Relaxed structures from a DFT study of interstitial N at the C core of the Frank partial of vacancy type in SiC (P63mc)

They can include metastable forms and reference structures, such as a clean host or a free molecule. Learned potentials proposed many of the starting structures, and made any amorphous part.

The defect in the dipole's cell (C360NSi360, charge +2, net moment 1 μB), relaxed in r2SCAN:
721
Lattice="15.9459 -19.0004 0.0069 16.0182 19.0004 0.1043 0 0 12.3107" pbc="T T T"
Si 17.683 -13.527 0.029
C 17.708 -11.615 0.041
Si 15.933 -10.961 0.026
C 15.94 -9.07 0.035
C 14.216 -6.5 0.035
C 10.758 -3.759 0.031
Si 21.254 -10.855 0.067
C 21.255 -8.977 0.064
Si 19.475 -8.419 0.056
Si 24.802 -8.035 0.07
C 19.491 -6.536 0.069
Si 16 -5.933 0.056
Si 21.246 -5.857 0.075
C 16.055 -4.063 0.082
C 21.265 -3.993 0.09
Si 12.594 -3.371 0.067
Si 17.816 -3.436 0.095
C 17.892 -1.564 0.13
C 12.732 -1.539 0.133
Si 16.158 -0.939 0.128
Si 21.367 -0.91 0.142
Si 14.39 1.541 0.149
C 8.924 2.82 0.094
Si 5.295 3.06 0.055
C 14.28 3.4 0.127
C 19.481 3.424 0.142
Si 10.711 3.732 0.115
Si 21.238 3.991 0.14
Si 16.024 4.055 0.129
C 5.328 4.968 0.065
C 10.665 5.587 0.1
Si 7.091 5.773 0.082
C 15.999 5.928 0.111
C 21.264 5.852 0.105
Si 12.447 6.369 0.104
Si 17.762 6.574 0.109
C 7.118 7.669 0.074
C 12.462 8.246 0.091
C 17.764 8.468 0.091
Si 10.657 8.682 0.084
Si 15.989 9.081 0.089
C 10.664 10.561 0.069
Si 11.033 -0.923 0.158
C 11.008 0.873 0.187
C 16.124 0.926 0.154
Si 19.537 1.554 0.202
C 21.272 0.919 0.29
Si 9.199 0.988 0.275
C 8.062 -3.42 1.405
Si 6.164 0.381 1.383
C 25.252 0.464 1.356
C 16.743 -16.737 1.531
C 13.218 -14.037 1.524
Si 15.011 -13.48 1.544
C 9.724 -11.109 1.522
Si 13.28 -10.83 1.546
C 7.948 -8.403 1.499
Si 11.526 -8.175 1.535
C 11.549 -6.297 1.541
C 6.184 -5.681 1.49
Si 8.006 -5.3 1.462
C 2.645 -2.883 1.478
Si 4.475 -2.277 1.472
Si 24.233 -1.102 1.542
C 4.41 -0.314 1.503
Si 0.736 0.339 1.505
Si 27.172 0.532 1.501
Si 2.605 2.917 1.549
C 18.587 -14.168 1.572
Si 20.363 -13.453 1.603
C 15.035 -11.566 1.56
C 20.385 -11.547 1.606
Si 18.592 -10.969 1.586
C 18.599 -9.079 1.59
C 13.274 -8.941 1.554
C 23.928 -8.743 1.609
Si 16.833 -8.45 1.58
Si 22.123 -8.292 1.605
C 16.858 -6.564 1.594
C 22.127 -6.428 1.612
Si 13.366 -5.855 1.573
Si 18.623 -5.931 1.609
Si 23.874 -5.705 1.605
C 18.663 -4.06 1.63
C 13.434 -4.005 1.604
C 23.853 -3.886 1.601
Si 15.215 -3.428 1.623
Si 20.412 -3.399 1.636
Si 9.873 -3.087 1.572
Si 25.505 -2.973 1.599
C 29.112 -2.933 1.584
C 30.864 -0.301 1.587
C 6.26 2.362 1.566
C 27.349 2.52 1.584
Si 29.165 3.029 1.607
Si 7.988 3.302 1.633
Si 23.864 3.798 1.582
C 8.008 5.207 1.621
C 23.921 5.644 1.594
C 13.357 5.83 1.646
Si 25.741 5.996 1.612
Si 9.763 6.093 1.636
Si 15.117 6.535 1.646
Si 20.406 6.509 1.642
C 9.792 7.974 1.624
Si 7.979 8.383 1.613
C 15.118 8.421 1.631
C 20.412 8.393 1.623
Si 23.988 8.708 1.61
Si 13.326 8.94 1.627
Si 18.653 9.082 1.626
C 13.321 10.839 1.611
C 18.647 10.985 1.612
Si 11.513 11.299 1.606
Si 22.206 11.403 1.608
Si 16.863 11.639 1.611
C 11.502 13.213 1.596
C 16.854 13.565 1.597
Si 13.222 14.089 1.592
Si 18.651 14.186 1.597
Si 14.967 16.759 1.584
C 15.307 -1.562 1.661
C 20.503 -1.54 1.674
C 9.99 -1.241 1.713
Si 13.589 -0.934 1.668
Si 18.747 -0.935 1.674
C 13.562 0.911 1.687
C 18.694 0.929 1.728
Si 11.825 1.485 1.708
Si 16.959 1.562 1.696
C 11.654 3.297 1.659
C 16.884 3.438 1.671
C 22.079 3.362 1.685
Si 13.398 3.981 1.661
Si 18.632 4.058 1.676
C 18.63 5.934 1.651
C 8.774 -0.202 1.902
Si 22.161 1.517 1.869
C 7.405 -0.689 2.283
Si 24.468 1.276 2.839
Si 7.221 -2.557 2.864
C 14.017 -16.688 3.043
Si 8.86 -7.888 3.039
C 8.867 -5.999 3.011
Si 5.332 -4.949 3.026
C 5.374 -2.98 3.001
C 1.687 -0.309 3.039
Si 3.5 0.34 3.048
Si 15.839 -16.084 3.067
C 15.892 -14.161 3.085
Si 17.683 -13.531 3.106
Si 12.366 -13.301 3.063
C 17.707 -11.619 3.119
C 12.378 -11.391 3.08
Si 15.933 -10.962 3.104
Si 21.257 -10.861 3.143
Si 10.633 -10.587 3.065
C 15.941 -9.071 3.113
C 21.258 -8.981 3.141
C 10.609 -8.7 3.068
Si 14.187 -8.376 3.099
Si 19.478 -8.421 3.134
Si 24.803 -8.036 3.147
C 14.218 -6.501 3.112
C 19.493 -6.538 3.146
C 24.807 -6.167 3.143
Si 16.001 -5.934 3.134
Si 10.695 -5.619 3.075
Si 26.528 -5.266 3.141
C 10.761 -3.755 3.104
Si 12.595 -3.368 3.143
Si 23.001 -3.311 3.138
C 26.5 -3.338 3.136
Si 28.159 -2.332 3.118
C 23.162 -1.416 3.111
C 28.047 -0.27 3.066
Si 29.935 0.36 3.116
C 3.539 2.269 3.084
Si 5.331 2.976 3.1
C 24.682 3.093 3.102
Si 26.527 3.322 3.129
C 5.35 4.91 3.127
C 26.588 5.243 3.149
Si 23.063 6.324 3.143
C 7.12 7.657 3.15
C 23.069 8.197 3.148
C 10.665 10.56 3.147
Si 14.178 11.553 3.147
C 14.155 13.496 3.133
C 19.545 13.52 3.137
Si 15.936 14.193 3.134
C 15.909 16.124 3.124
Si 17.729 16.762 3.127
Si 21.247 -5.857 3.152
C 16.056 -4.064 3.159
C 21.265 -3.993 3.168
Si 17.817 -3.436 3.172
C 17.893 -1.564 3.206
C 12.739 -1.538 3.202
Si 11.044 -0.911 3.222
Si 16.159 -0.939 3.203
Si 21.367 -0.91 3.22
C 16.124 0.927 3.23
Si 14.391 1.543 3.225
C 8.955 2.834 3.184
C 14.278 3.401 3.204
C 19.48 3.424 3.219
Si 10.722 3.738 3.196
Si 21.237 3.991 3.218
Si 16.023 4.056 3.206
C 10.672 5.59 3.178
Si 7.098 5.755 3.155
C 15.998 5.928 3.188
C 21.264 5.852 3.183
Si 12.45 6.371 3.182
Si 17.762 6.574 3.186
C 12.464 8.247 3.169
C 17.764 8.468 3.169
Si 10.657 8.68 3.161
Si 21.318 8.952 3.159
Si 15.989 9.081 3.167
C 21.307 10.846 3.15
C 15.978 10.985 3.152
Si 19.544 11.592 3.15
C 11.056 0.885 3.261
Si 19.537 1.554 3.279
C 21.271 0.919 3.368
Si 9.262 1.009 3.351
C 8.055 -3.383 4.437
C 25.252 0.465 4.433
Si 8.005 -5.276 4.524
Si 4.475 -2.293 4.55
C 16.754 -16.738 4.605
C 18.593 -14.176 4.645
C 13.216 -14.037 4.601
Si 15.01 -13.48 4.621
C 15.034 -11.566 4.637
C 9.724 -11.109 4.6
Si 13.28 -10.83 4.623
C 13.274 -8.941 4.631
C 7.947 -8.406 4.577
Si 11.527 -8.174 4.611
C 11.55 -6.295 4.615
Si 13.367 -5.854 4.649
C 6.186 -5.676 4.567
Si 9.874 -3.079 4.633
C 2.645 -2.882 4.56
Si 24.233 -1.102 4.62
C 4.451 -0.322 4.585
Si 0.76 0.338 4.577
Si 6.189 0.397 4.57
Si 27.172 0.532 4.577
C 6.296 2.341 4.646
Si 2.62 2.908 4.622
Si 20.376 -13.481 4.667
C 20.391 -11.564 4.674
Si 18.597 -10.975 4.66
C 18.602 -9.083 4.667
C 23.928 -8.745 4.685
Si 16.835 -8.452 4.657
Si 22.124 -8.292 4.681
C 16.86 -6.566 4.672
C 22.128 -6.428 4.689
Si 18.624 -5.931 4.686
Si 23.875 -5.704 4.682
C 18.664 -4.06 4.707
C 13.436 -4.004 4.679
C 23.853 -3.886 4.678
Si 15.217 -3.428 4.699
Si 20.412 -3.399 4.713
Si 25.505 -2.973 4.676
C 29.114 -2.932 4.661
C 15.311 -1.562 4.737
Si 13.593 -0.933 4.742
C 30.878 -0.3 4.661
C 27.348 2.52 4.661
Si 29.164 3.03 4.684
Si 8.016 3.31 4.715
C 11.661 3.302 4.742
C 16.883 3.438 4.749
Si 23.863 3.798 4.659
Si 13.401 3.984 4.741
C 8.012 5.208 4.702
C 23.92 5.643 4.672
C 13.359 5.832 4.724
C 18.629 5.934 4.729
Si 25.741 5.995 4.689
Si 9.767 6.094 4.715
Si 15.118 6.536 4.724
Si 20.405 6.509 4.72
C 9.793 7.974 4.702
Si 7.979 8.38 4.689
C 15.119 8.422 4.709
C 20.412 8.393 4.702
Si 23.988 8.707 4.688
Si 13.327 8.94 4.705
Si 18.653 9.082 4.705
C 13.322 10.84 4.689
C 18.647 10.985 4.692
Si 11.514 11.299 4.684
Si 22.209 11.406 4.687
Si 16.863 11.639 4.689
C 11.503 13.213 4.674
C 16.854 13.565 4.676
Si 13.223 14.089 4.67
Si 18.652 14.184 4.675
Si 14.972 16.76 4.661
C 20.503 -1.54 4.751
C 10.044 -1.24 4.776
Si 18.748 -0.935 4.751
C 13.574 0.911 4.768
C 18.693 0.929 4.805
Si 11.842 1.491 4.788
Si 16.958 1.562 4.774
C 22.078 3.361 4.762
Si 18.631 4.057 4.753
C 8.851 -0.211 4.898
Si 22.16 1.517 4.947
C 7.517 -0.696 5.208
Si 7.247 -2.553 5.917
Si 24.468 1.276 5.917
C 14.017 -16.687 6.116
Si 15.839 -16.083 6.138
Si 12.367 -13.301 6.141
Si 10.633 -10.586 6.142
C 10.609 -8.699 6.144
Si 8.86 -7.884 6.112
C 8.866 -5.992 6.078
Si 10.696 -5.618 6.148
Si 5.339 -4.94 6.105
C 5.389 -2.961 6.08
C 1.703 -0.306 6.118
C 28.047 -0.269 6.14
C 15.892 -14.161 6.158
Si 17.683 -13.53 6.177
C 17.706 -11.618 6.192
C 12.378 -11.39 6.158
Si 15.933 -10.961 6.18
Si 21.258 -10.858 6.212
C 15.941 -9.071 6.19
C 21.258 -8.979 6.215
Si 14.187 -8.376 6.175
Si 19.477 -8.42 6.21
Si 24.803 -8.036 6.224
C 14.218 -6.501 6.188
C 19.492 -6.537 6.224
C 24.807 -6.167 6.22
Si 16.001 -5.933 6.21
Si 21.247 -5.856 6.23
Si 26.528 -5.266 6.219
C 16.057 -4.064 6.235
C 21.265 -3.993 6.246
C 10.763 -3.754 6.172
Si 12.598 -3.369 6.216
Si 17.818 -3.436 6.249
Si 23.001 -3.311 6.215
C 26.5 -3.338 6.213
Si 28.159 -2.332 6.194
C 23.162 -1.416 6.189
Si 3.53 0.347 6.153
Si 29.935 0.36 6.187
C 3.552 2.271 6.163
Si 5.346 2.964 6.203
C 24.683 3.093 6.179
Si 26.527 3.322 6.206
C 5.353 4.907 6.2
C 26.588 5.243 6.227
Si 7.099 5.757 6.233
Si 23.063 6.324 6.221
C 7.12 7.658 6.227
C 12.464 8.247 6.247
C 23.069 8.197 6.226
C 17.764 8.468 6.247
Si 10.658 8.681 6.239
Si 21.318 8.953 6.237
Si 15.989 9.081 6.245
C 10.665 10.56 6.224
C 21.308 10.848 6.228
C 15.978 10.986 6.231
Si 14.178 11.554 6.225
Si 19.546 11.594 6.228
C 14.156 13.497 6.212
C 19.549 13.525 6.216
Si 15.937 14.194 6.213
C 15.911 16.126 6.203
Si 17.732 16.765 6.208
C 17.895 -1.564 6.284
C 12.752 -1.54 6.279
Si 11.061 -0.912 6.295
Si 16.161 -0.939 6.28
Si 21.366 -0.91 6.298
C 11.053 0.884 6.333
C 16.127 0.926 6.31
Si 14.394 1.542 6.306
C 8.951 2.829 6.271
C 14.279 3.401 6.284
C 19.48 3.423 6.297
Si 10.722 3.736 6.278
Si 21.237 3.991 6.296
Si 16.023 4.055 6.285
C 10.672 5.589 6.259
C 15.999 5.928 6.267
C 21.263 5.851 6.261
Si 12.45 6.37 6.261
Si 17.762 6.574 6.265
C 21.27 0.919 6.446
Si 9.253 0.997 6.409
Si 19.535 1.553 6.357
C 8.068 -3.394 7.502
C 25.253 0.464 7.51
C 6.189 -5.673 7.645
Si 8.01 -5.283 7.594
C 2.648 -2.877 7.64
Si 4.48 -2.27 7.636
Si 0.737 0.34 7.642
C 16.746 -16.735 7.676
C 18.588 -14.165 7.714
C 13.218 -14.037 7.679
Si 15.012 -13.48 7.697
Si 20.362 -13.445 7.725
C 15.036 -11.566 7.714
C 20.384 -11.541 7.74
C 9.724 -11.108 7.678
Si 18.591 -10.967 7.734
Si 13.281 -10.83 7.7
C 18.599 -9.077 7.744
C 13.275 -8.941 7.708
C 7.949 -8.402 7.653
Si 16.832 -8.449 7.735
Si 11.527 -8.175 7.687
C 16.857 -6.563 7.75
C 11.551 -6.298 7.689
Si 13.367 -5.855 7.725
Si 9.885 -3.084 7.703
C 29.113 -2.932 7.739
Si 24.233 -1.102 7.697
C 4.43 -0.308 7.711
C 30.866 -0.3 7.731
Si 27.173 0.532 7.654
C 27.349 2.52 7.738
Si 2.608 2.92 7.69
Si 23.864 3.798 7.737
C 23.92 5.644 7.749
Si 13.222 14.089 7.747
Si 14.968 16.76 7.737
C 23.928 -8.742 7.762
Si 22.123 -8.292 7.758
C 22.127 -6.428 7.767
Si 18.623 -5.93 7.764
Si 23.874 -5.705 7.759
C 18.663 -4.059 7.785
C 13.438 -4.006 7.754
C 23.853 -3.886 7.755
Si 15.218 -3.428 7.776
Si 20.411 -3.399 7.791
Si 25.505 -2.973 7.753
C 15.316 -1.563 7.815
C 20.502 -1.54 7.83
C 10.054 -1.246 7.841
Si 13.6 -0.935 7.818
Si 18.746 -0.935 7.83
C 13.568 0.91 7.848
C 6.279 2.403 7.764
Si 29.165 3.03 7.76
Si 8.002 3.315 7.801
C 11.656 3.298 7.826
C 16.884 3.437 7.827
C 22.079 3.361 7.84
Si 13.399 3.982 7.821
Si 18.632 4.057 7.831
C 8.012 5.214 7.784
C 13.357 5.831 7.803
C 18.629 5.934 7.807
Si 25.741 5.996 7.767
Si 9.765 6.096 7.793
Si 15.117 6.535 7.803
Si 20.406 6.509 7.797
C 9.792 7.975 7.78
Si 7.979 8.385 7.765
C 15.118 8.421 7.787
C 20.412 8.393 7.779
Si 23.988 8.708 7.765
Si 13.326 8.94 7.783
Si 18.653 9.083 7.783
C 13.321 10.839 7.767
C 18.648 10.987 7.77
Si 11.513 11.299 7.761
Si 22.209 11.408 7.764
Si 16.863 11.64 7.767
C 11.502 13.213 7.751
C 16.855 13.567 7.754
Si 18.654 14.189 7.753
C 8.847 -0.218 7.946
C 18.693 0.929 7.885
Si 11.833 1.486 7.866
Si 16.958 1.561 7.854
Si 22.161 1.517 8.024
C 7.504 -0.743 8.199
Si 6.111 0.49 8.201
Si 7.252 -2.571 8.969
Si 24.469 1.275 8.994
C 14.017 -16.687 9.194
Si 15.838 -16.082 9.216
C 15.894 -14.16 9.236
Si 12.368 -13.301 9.218
C 12.379 -11.39 9.235
Si 10.634 -10.586 9.219
C 10.61 -8.698 9.222
Si 8.861 -7.885 9.19
C 8.868 -5.993 9.155
Si 10.699 -5.625 9.223
Si 5.339 -4.938 9.183
C 10.77 -3.766 9.243
C 5.394 -2.957 9.157
C 1.636 -0.305 9.187
C 28.046 -0.27 9.218
Si 3.418 0.347 9.21
C 3.521 2.295 9.232
Si 5.289 3.109 9.25
Si 17.684 -13.526 9.256
C 17.709 -11.615 9.27
Si 15.933 -10.961 9.258
Si 21.253 -10.855 9.291
C 15.94 -9.07 9.268
C 21.254 -8.977 9.294
Si 14.186 -8.375 9.254
Si 19.475 -8.418 9.288
Si 24.802 -8.035 9.302
C 14.216 -6.499 9.267
C 19.491 -6.535 9.301
C 24.807 -6.167 9.298
Si 15.999 -5.932 9.289
Si 21.246 -5.856 9.307
Si 26.527 -5.266 9.296
C 16.055 -4.063 9.315
C 21.265 -3.993 9.323
Si 12.603 -3.373 9.292
Si 17.816 -3.436 9.328
Si 23.001 -3.312 9.293
C 26.499 -3.338 9.291
Si 28.158 -2.333 9.272
C 23.162 -1.416 9.267
Si 29.933 0.36 9.265
C 24.683 3.093 9.257
Si 26.528 3.322 9.284
C 5.322 4.995 9.263
C 26.589 5.243 9.305
C 10.668 5.587 9.338
Si 7.093 5.782 9.306
C 15.998 5.928 9.344
C 21.264 5.852 9.338
Si 23.063 6.324 9.298
Si 12.448 6.369 9.339
Si 17.762 6.574 9.342
C 7.118 7.673 9.303
C 12.462 8.246 9.324
C 23.07 8.198 9.303
C 17.764 8.468 9.324
Si 10.657 8.682 9.317
Si 21.318 8.954 9.314
Si 15.989 9.081 9.323
C 10.665 10.561 9.302
C 21.309 10.849 9.305
C 15.978 10.986 9.308
Si 14.177 11.553 9.303
Si 19.547 11.596 9.306
C 14.154 13.495 9.289
C 19.55 13.527 9.293
Si 15.935 14.193 9.29
C 15.905 16.123 9.28
Si 17.722 16.765 9.284
C 17.892 -1.564 9.364
C 12.76 -1.544 9.353
Si 11.073 -0.923 9.357
Si 16.157 -0.94 9.361
Si 21.367 -0.91 9.375
C 11.038 0.874 9.416
C 16.122 0.926 9.39
Si 14.388 1.541 9.386
Si 19.537 1.553 9.435
C 8.935 2.819 9.356
C 14.279 3.399 9.363
C 19.481 3.423 9.375
Si 10.716 3.732 9.36
Si 21.238 3.991 9.374
Si 16.023 4.055 9.363
C 21.271 0.918 9.523
Si 9.24 0.981 9.466
C 8.073 -3.387 10.587
C 25.253 0.464 10.588
Si 5.924 0.726 10.609
C 7.949 -8.402 10.731
C 6.19 -5.674 10.721
Si 8.009 -5.284 10.671
C 2.65 -2.872 10.717
Si 4.481 -2.25 10.708
C 4.315 -0.274 10.748
Si 0.725 0.341 10.734
Si 27.173 0.532 10.732
C 16.741 -16.735 10.759
C 18.587 -14.162 10.8
C 13.219 -14.037 10.757
Si 15.013 -13.48 10.776
Si 20.36 -13.44 10.827
C 15.036 -11.566 10.792
C 20.384 -11.538 10.832
C 9.725 -11.108 10.755
Si 18.591 -10.965 10.816
Si 13.281 -10.83 10.778
C 18.598 -9.076 10.823
C 13.274 -8.941 10.787
C 23.927 -8.74 10.841
Si 16.832 -8.448 10.813
Si 22.122 -8.291 10.837
Si 11.526 -8.174 10.767
C 16.857 -6.563 10.827
C 22.126 -6.428 10.845
C 11.547 -6.295 10.772
Si 13.365 -5.854 10.806
Si 18.622 -5.93 10.842
Si 23.874 -5.705 10.838
C 13.433 -4.004 10.837
C 23.853 -3.886 10.833
Si 9.902 -3.114 10.779
Si 25.505 -2.973 10.831
C 29.111 -2.933 10.817
Si 24.233 -1.102 10.775
C 30.859 -0.301 10.816
C 27.349 2.52 10.816
C 6.178 2.579 10.8
Si 2.602 2.923 10.777
Si 29.166 3.029 10.839
Si 23.864 3.799 10.815
C 23.921 5.644 10.827
Si 25.742 5.996 10.845
Si 7.978 8.388 10.845
Si 23.989 8.708 10.843
C 13.321 10.839 10.844
C 18.648 10.987 10.846
Si 11.513 11.299 10.839
Si 22.21 11.406 10.841
Si 16.864 11.641 10.844
C 11.501 13.213 10.829
C 16.856 13.568 10.831
Si 13.221 14.088 10.825
Si 18.654 14.193 10.829
Si 14.965 16.758 10.817
C 18.663 -4.059 10.863
Si 15.214 -3.428 10.857
Si 20.411 -3.399 10.869
C 15.306 -1.562 10.898
C 20.503 -1.54 10.907
C 10.086 -1.284 10.897
Si 13.586 -0.936 10.903
Si 18.747 -0.935 10.908
C 13.557 0.908 10.928
Si 11.818 1.48 10.95
Si 16.959 1.562 10.931
Si 7.969 3.342 10.866
C 11.656 3.293 10.9
C 16.884 3.437 10.904
C 22.079 3.362 10.918
Si 13.399 3.98 10.898
Si 18.633 4.057 10.909
C 8.003 5.231 10.855
C 13.356 5.829 10.88
C 18.63 5.934 10.884
Si 9.76 6.1 10.869
Si 15.116 6.534 10.88
Si 20.406 6.509 10.874
C 9.791 7.978 10.857
C 15.118 8.421 10.864
C 20.412 8.393 10.856
Si 13.326 8.94 10.86
Si 18.653 9.083 10.86
C 8.899 -0.339 11.036
C 18.694 0.929 10.962
Si 22.161 1.517 11.102
C 7.742 -0.809 11.712
N 6.797 0.145 12.02
Si 7.309 -2.672 12.144
Si 24.469 1.275 12.072
C 8.863 -5.99 12.239
C 5.414 -2.949 12.233
C 14.016 -16.688 12.274
Si 15.837 -16.083 12.299
C 15.893 -14.161 12.317
Si 12.368 -13.301 12.296
C 12.379 -11.39 12.313
Si 10.633 -10.586 12.297
C 10.609 -8.698 12.3
Si 14.186 -8.375 12.332
Si 8.86 -7.884 12.269
Si 10.694 -5.622 12.311
Si 5.34 -4.944 12.257
C 23.163 -1.416 12.344
C 1.648 -0.305 12.279
C 28.045 -0.27 12.299
Si 3.445 0.349 12.299
Si 29.93 0.359 12.348
C 3.519 2.288 12.323
C 24.683 3.093 12.335
C 24.807 -6.167 12.376
Si 26.527 -5.267 12.374
Si 23.001 -3.312 12.371
C 26.499 -3.339 12.369
Si 28.157 -2.333 12.35
Si 26.528 3.322 12.362
C 26.589 5.243 12.382
Si 23.064 6.324 12.376
C 23.07 8.198 12.381
Si 21.318 8.952 12.391
C 21.308 10.847 12.381
C 15.978 10.986 12.385
Si 14.177 11.553 12.38
Si 19.547 11.594 12.382
C 14.154 13.495 12.366
C 19.551 13.528 12.369
Si 15.935 14.193 12.367
C 15.905 16.124 12.357
Si 17.722 16.765 12.362
